DFT results

formula	functional	remark	ΔE for moving the solute from its most stable bulk Ru site to the segregation site (negative = downhill) [eV]
grain-boundary diffusion of Al along the (11-23)[1-100] symmetric tilt boundary of hcp Ru	RPBE	the same calculation in r2SCAN missed its lab check	-0.75